LDA gives tetragonal CaIrSn (P4/nmm, no. 129) ((001) plane strained biaxially by +3%, remaining dimensions unchanged) a near-Fermi-level density of states (DOS, window half-width ≈ 0.2 eV) of 0.567 states/eV per atom.